{"compound": "CaSn2Te3", "space_group": "P-3m1", "system": "(10-10) surface, 3.9 Å film", "method": "HSE06", "calculated band gap [eV]": 0.94}
{"compound": "trigonal Ni2YMgSi2", "space_group": "P-3m1, no. 164", "system": "(11-20) surface, d_slab = 8.1 Å", "method": "PBEsol", "calculated band gap [eV]": 0.00}
{"compound": "rhombohedral Ag6Pd7", "space_group": "R-3m, no. 166", "method": "PBEsol", "calculated band gap [eV]": 0.00}
{"compound": "trigonal Pt3HfMg2", "space_group": "P-3m1, no. 164", "method": "HSE06", "calculated band gap [eV]": 0.00}